Calculated properties

Calculations on Rh2O3(II)-type Fe<sub>2</sub>O<sub>3</sub> (ε<sub>biax</sub> = -1.5% in the (100) plane) with DFT (PBEsol) (remark: doubtful) yield an energy relative to the unstrained cell of 7.425 meV/atom and a mean in-plane stress, positive in tension of -9.701 GPa.
With DFT (r2SCAN), we obtain for Mo<sub>5</sub>Cu<sub>3</sub>Ni<sub>2</sub> [#8] (at p = 10 GPa) a volume of 13 Å³/atom.
Calculations on SrN<sub>6</sub> [#11] with OFR2 yield an onset of strong absorption (10 per μm) of 4.285 eV, a reflectance at 589 nm of 13.69 %, a refractive index at 589 nm of 2.175, an extinction coefficient at 589 nm of 0.000, a refractive index at 193 nm of 0.488 and an extinction coefficient at 193 nm of 1.659.
With OFR2, we obtain for NbW<sub>3</sub>Se<sub>7</sub>Te [#156] a density of states within about 0.4 eV of the Fermi level of 0.270 states/eV per atom.
With PET-MAD-S 1.6 (machine-learned potential), we obtain for ordered Sn<sub>0.2</sub>Si<sub>0.8</sub> [#119] (ε<sub>biax</sub> = -1% in the (001) plane) an energy relative to the unstrained cell of 1.828 meV/atom and a mean in-plane stress, positive in tension of -1.283 GPa.
With r2SCAN+rVV10, we obtain for Ge<sub>3</sub>S<sub>2</sub>Te<sub>4</sub> [#156] a density of states within about 0.2 eV of the Fermi level of 0.618 states/eV per atom.
Calculations on TiNb<sub>5</sub>Ge<sub>3</sub> [#146] with DFT-LDA yield a calculated band gap of 0.0 eV.
Calculations on monoclinic BaBiO<sub>3</sub> [#12] (+3% strain along [001], no Poisson relaxation) with WC yield a density of states within about 0.2 eV of the Fermi level of 0.098 states/eV per atom, an energy relative to the unstrained cell of 9.190 meV/atom and a uniaxial stress, positive in tension of 5.674 GPa.